DFT results

Task: estimate the r2SCAN result for InAuPdNi (space group F-43m).
Answer: CIELAB lightness L* 81, a* -1, b* value 5 and C* 5

Task: estimate the r2SCAN result for Cu3Ca6N5 (space group P42mc).
Answer: mean atomic volume 16.5 A^3/atom

Q: What does r2SCAN give for Y2LaN3 (space group C2/m)?
A: The ΔE_f is -1.77 eV atom⁻¹.

Task: estimate the r2SCAN shifted to the HSE06 gap result for MgInGaO4 (space group Imma).
Answer: n(0) 1.86, ε_∞ 3.46, refractive index at a wavelength of 589 nm 1.90, optical birefringence (λ → ∞) 0.018, Δn at 589 nm 0.017 and constringence 34